DFT-r2SCAN gives a (001)-oriented surface of Pd7PtIn2Al2 (space group Pm) a surface energy of 1.5 J/m2.
DFT-r2SCAN gives Rb2W2O7 (space group P-1) a net moment of 0.0 μB/atom.